First-principles data

With DFT (r2SCAN), we obtain for TaCr2Pt8 (space group Immm) a NN Cr–Pt separation of 2.62 Å and a NN Ta–Pt separation of 2.72 Å.